{"formula": "amorphous SiO2 with 4.1 OH per nm²", "case": "C atom (in C5H15N2Si; bonded to 3 H and N; one of 4 alike) of the adsorbed product of the step O-H* + SiMe2(NMe2)2 → O-SiMe(NMe2)2* + CH4, coverage 0.69 per nm²", "xc": "PBEsol ΔSCF on r2SCAN+rVV10 geometries", "remark": "not checked against measurements; one small patch, and a learned potential made the glass; the surface is metastable, as it has a lower form; the product may have lower forms", "change in C 1s binding energy from that of C bonded to one N and 3 H in bis(dimethylamino)dimethylsilane vapour [eV]": -0.11}
{"formula": "(2×2)-O_hcp/Ru(0001) at θ_O = 0.25", "case": "C atom (bonded to H, 2 C and Co; one of 5 alike) of intact adsorbed CoCp(CO)2, coverage 0.99 × 10¹⁴ cm⁻²", "xc": "r2SCAN ΔSCF on r2SCAN+rVV10 geometries", "remark": "not checked against measurements", "core-level C 1s binding-energy shift (relative to C bonded to H, 2 C and Co in gaseous CoCp(CO)2, after adding the adsorbate-free surface's work function) [eV]": -1.12, "initial-state part of the C 1s shift (relative to C bonded to H, 2 C and Co in gaseous CoCp(CO)2, after adding the adsorbate-free surface's work function) [eV]": 1.08, "final-state (screening) part of the C 1s shift (relative to C bonded to H, 2 C and Co in gaseous CoCp(CO)2, after adding the adsorbate-free surface's work function) [eV]": -2.20}
{"formula": "clean (110) surface of molybdenum", "case": "C atom (in C3H9Si; bonded to 3 H and Si, and to Mo of the surface; one of 2 alike) of the adsorbed product of the step SiHMe3 → SiMe3* + H*, coverage 0.89 × 10¹⁴ cm⁻²", "xc": "PBEsol ΔSCF on r2SCAN+rVV10 geometries", "remark": "not checked against measurements; the product may have lower forms", "core-level C 1s binding-energy shift (relative to C bonded to 3 H and Si in gaseous SiHMe3, after adding the adsorbate-free surface's work function) [eV]": -1.29}
{"formula": "amorphous Al2O3 surface with OH at an areal density of 7.2 nm⁻²", "case": "C atom (bonded to 3 H and N; one of 3 alike) of intact adsorbed NMe3, coverage 0.90 × 10¹⁴ cm⁻²", "xc": "HSE06 ΔSCF on r2SCAN+rVV10 geometries", "remark": "not checked against measurements; one small patch, and a learned potential made the glass; the surface is metastable, as it has a lower form", "core-level C 1s binding-energy shift (relative to C bonded to 3 H and N in gaseous NMe3) [eV]": -0.06}
{"formula": "Si(100)-(2×1), with one OH and one H on each dimer, and every OH on the same side of the row", "case": "C atom (in C5H2F6O2; bonded to 3 F and C; one of 2 alike) of reacted hexafluoroacetylacetone (enol) (inserted into a surface Si-Si bond), coverage 0.85 per nm²", "xc": "PBEsol ΔSCF on r2SCAN+rVV10 geometries", "remark": "not checked against measurements; other products may be lower; less sure, as electrons probably drifted into a level that the hole pulls down", "C 1s CLS (reference: C in gas-phase Hhfac, bonded to 3 F and C, heavy-neighbour distances 1.34, 1.34, 1.34, 1.52 Å) [eV]": -2.76}
{"formula": "bare RuAl(110)", "case": "C atom (in C6H15NSi; bonded to 3 H and C; one of 4 alike) of reacted SiH3(NiPr2) (split into C6H15NSi (on Al and Ru) and 2 × H (on Ru)), coverage 1.00 per nm²", "xc": "PBEsol ΔSCF on r2SCAN+rVV10 geometries", "remark": "not checked against measurements; other products may be lower; the hole is probably overscreened in this small cell; a charge-transfer final state, so the main line may lie higher", "C 1s core-level shift relative to C bonded to 3 H and one C in gas-phase SiH3(NiPr2) after adding the work function of the adsorbate-free surface [eV]": -0.44}
{"formula": "hydroxylated (-111) face of monoclinic-phase HfO2 bearing 2.3 terminal and 2.3 bridging OH groups per square nanometer", "case": "C atom (in C9H17HfN2; bonded to H, 2 C and Hf; one of 5 alike) of the adsorbed product of the step O-H* + HfCp(NMe2)3 → O-Hf(C5H5)(NMe2)2* + HNMe2, coverage 0.76 × 10¹⁴ cm⁻²", "xc": "PBEsol ΔSCF on r2SCAN+rVV10 geometries", "remark": "not checked against measurements; the product may have lower forms", "C 1s ΔBE relative to C bound to H, 2 C and Hf in gaseous CpHf[N(CH3)2]3 [eV]": -0.30}
{"formula": "(0001)-oriented hexagonal La2O3 with a hydroxylated surface carrying 10.0 OH sites per nm²", "case": "C atom (in C6H16HfN2; bonded to 3 H and N; one of 2 alike) of the adsorbed product of the step O-H* + O-Hf(NEtMe)3* → (O)2Hf(NEtMe)2* + HNEtMe (earlier: Hf(NEtMe)4 binds at O-H and loses NEtMe as HNEtMe), coverage 0.83 × 10¹⁴ cm⁻²", "xc": "HSE06 ΔSCF on r2SCAN+rVV10 geometries", "remark": "not checked against measurements; one of several forms of this termination; the surface is metastable, as it has a lower form; the product may have lower forms; a little less sure, as it converged slowly", "XPS chemical shift of C 1s referenced to C bonded to 3 H and one N in TEMAHf vapor [eV]": -1.67}
{"formula": "bare NiAl(110)", "case": "C atom (bonded to H and C, and to Al and 2 Ni of the surface; one of 2 alike) of intact adsorbed C2H2, coverage 1.08 per nm²", "xc": "RPBE ΔSCF on r2SCAN+rVV10 geometries", "remark": "not checked against measurements", "C 1s core-level shift (CLS) referenced to gas-phase C2H2 (C bonded to H and C) after addition of the adsorbate-free substrate's work function [eV]": -3.11}
{"formula": "bare CoSi2(111), ending in a Si-Co-Si trilayer", "case": "C atom (bonded to 2 F and C, and to Si of the surface; one of 2 alike) of intact adsorbed hexafluorobutadiene, coverage 0.91 per nm²", "xc": "r2SCAN ΔSCF on r2SCAN+rVV10 geometries", "remark": "not checked against measurements; at best metastable, as a reacted form is lower", "C 1s core-level shift relative to C bonded to 2 F and one C in gas-phase C4F6 after adding the work function of the adsorbate-free surface [eV]": -2.81, "initial-state part of the C 1s XPS chemical shift relative to carbon with 2 F and one C as bonded neighbors in C4F6 vapor (work function of the surface before adsorption added) [eV]": -0.29, "final-state effect on the carbon 1s core-level shift from carbon bonded to 2 F and another C in an isolated C4F6 molecule after vacuum-level alignment with the adsorbate-free surface's work function [eV]": -2.52}
{"formula": "clean (111) surface of rhodium", "case": "C atom (bonded to 3 H and Si; C-Si 1.87 Å; one of 3 alike) of intact adsorbed SiMe4, coverage 1.01 × 10¹⁴ cm⁻²", "xc": "r2SCAN ΔSCF on r2SCAN+rVV10 geometries", "remark": "not checked against measurements; the hole is probably overscreened in this small cell; a charge-transfer final state, so the main line may lie higher", "core-level C 1s binding-energy shift (relative to C bonded to 3 H and Si in gaseous SiMe4, after adding the adsorbate-free surface's work function) [eV]": -0.09, "final-state (screening) part of the C 1s shift (relative to C bonded to 3 H and Si in gaseous SiMe4, after adding the adsorbate-free surface's work function) [eV]": -0.98}
{"formula": "clean TiN(100) surface", "case": "C atom (bonded to 3 H and C; one of 3 alike) of intact adsorbed GaEt3, coverage 0.86 × 10¹⁴ cm⁻²", "xc": "r2SCAN ΔSCF on r2SCAN+rVV10 geometries", "remark": "not checked against measurements; the hole is probably overscreened in this small cell", "ΔEB(C 1s) relative to C bonded to 3 H and C in GaEt3(g), after adding the adsorbate-free surface's work function Φ [eV]": -1.85, "final-state (screening) part of the C 1s shift (relative to C bonded to 3 H and C in gaseous GaEt3, after adding the adsorbate-free surface's work function) [eV]": -1.80}